A Br(O) center in monoclinic HfO2 (O site surrounded by 3 Hf atoms averaging 2.08 Å away, m_tot(q = +1) = 0 μB, m_tot(q = 0) = 1 μB) was studied in r2SCAN (remark: such values missed their lab check), where its relaxation energy in charge state +1, from the equilibrium geometry of charge state 0 equals 0.81 eV, its electron–phonon coupling strength (Huang–Rhys factor) in charge state +1, from the geometry of charge state 0 equals 20, its ħΩ (charge +1, +1/0 configuration coordinate) equals 32 meV and its ħΩ (charge 0, +1/0 configuration coordinate) equals 25 meV.